Compound, Space group, Functional, Atomic volume [Å^3/atom]
SrSnTe2, Fd-3m, HSEsol, 34.1
MgUHf22O24N16, Pm, r2SCANh, 13.9
GeSb4Se4, P-3m1, r2SCAN+D4, 27.5
Sr4HfTiGe2O12, P3221, r2SCAN, 11.9
Al2TaSe4, P-3m1, r2SCAN+rVV10, 23.0
Cs3Nb8O12, I4mm, PBEsol, 15.1
Sc3Zr2N, P63/mmc, r2SCAN, 19.8
EuGe15SiTe31, P1, r2SCAN+rVV10, 33.4